Compound & Symmetry & Case & Method & Wave-like tunneling fraction of the lattice thermal conductivity at room temperature from the Boltzmann transport equation in r2SCAN with the mass of one element altered [%] & Four-phonon scattering fraction for heat-carrying modes at room temperature from the Boltzmann transport equation with r2SCAN and an altered atomic mass for one element [%] & Phonon MFP at 50% κ$_L$ accumulation at room temperature from the r2SCAN BTE with the atomic mass of one element modified [nm] & Lattice thermal conductivity along the a axis at room temperature from the Boltzmann transport equation in r2SCAN with the atomic mass of one element changed [W/mK] & κ$_L$ along b at room temperature (r2SCAN, phonon BTE, modified mass for one element) [W/mK] & Lattice thermal conductivity along the c axis at room temperature (BTE, r2SCAN, one element's mass modified) [W/mK] \\
\hline
KY(TeO$_3$)$_2$ & Pnma & temperature: 300, mass of: K, mass: 85.5 & Boltzmann equation in r2SCAN, with K's mass set to 85.5 & 44.51 & 27.0 & 3.2 & 0.66 & 1.25 & 0.60 \\